At the OFR2 level, Al4RhRu3 (space group Pmmm, No. 47) shows a heat of formation of -0.8 eV/atom.
According to DFT-HSE06, Sn2Y2Cu2As3P (space group Cm) has a heat of formation of -0.7 eV/atom.
At the DFT-r2SCAN level, antifluorite Mg2C ((001) biaxial strain, ε_∥ = +3%, ε_⊥ = 0) shows a lowest ω_opt(Γ) (< 0 if imaginary) of 341.6 cm-1, a mean electronic dielectric constant ε_∞ of 8.256 and a direction-averaged n(0) of 2.873.
At the DFT-PBEsol level, rock-salt LaSe (space group Fm-3m, No. 225) shows a mean density of states in a window of roughly ±0.4 eV centred on E_F of 0.537 states/eV per atom, a G_Hill of 35.35 GPa, a VRH Young's modulus of 92.16 GPa, a stiffness matrix element C11 of 195.8 GPa, a stiffness matrix element C12 of 19.37 GPa and a stiffness matrix element C44 of 17.06 GPa.